Within r²SCAN+rVV10, the reaction OH* + EtOH → OEt* + H2O (EtOH = ethanol) on amorphous SiO2 with 4.1×10¹⁴ OH/cm² (1.45 nm² cell) (remark: one patch of a glass that a learned potential made; the saddle covers only part of the step; the slab has a lower form) is found to have a Bader net atomic charge of the reacting Si at the saddle point of 3.34 e.